Calculated properties

* stack of two Ca3Cu2O4Br2 monolayers: r2SCAN+rVV10 (remark: this method failed a lab check: normal stiffness) normal traction–separation stiffness 35.5 GPa/nm
* stack of two IrTe2 monolayers: r2SCAN+rVV10 normal traction–separation stiffness 117 GPa/nm, in-plane interlayer spring constant per unit area (k∥) 45.4 GPa/nm, z_min(upper-layer nuclei) − z_max(lower-layer nuclei) 2.68 angstrom